Formula & Symmetry & System & Theory & Formation energy E_f [eV] \\
\hline
tetragonal CoRuY2Si2 & P-4m2 & neutral hydrogen in an interstitial position (H(i)), 24-atom cell, from the pure elements & PBEsol & -0.73 \\